First-principles data

- AlN (aluminium nitride) [P6₃mc], wurtzite-type, compressed along [101̄0] with transverse and shear stresses relaxed to zero: DFT (PBEsol) compressive Cauchy stress at a compressive strain of 0.8% 2.53 GPa, compressive Cauchy stress at a compressive strain of 2% 6.30 GPa, compressive Cauchy stress at a compressive strain of 4% 12.4 GPa, compressive Cauchy stress at a compressive strain of 6% 18.2 GPa, compressive Cauchy stress at a compressive strain of 8% 23.2 GPa, compressive Cauchy stress at a compressive strain of 10% 27.4 GPa
- GaAs (gallium monoarsenide) [F4̄3m], under uniaxial compression along [110], all other stress components relaxed: r2SCAN meta-GGA compressive Cauchy stress at a compressive strain of 12% 19.9 GPa, compressive Cauchy stress at a compressive strain of 14% 23.9 GPa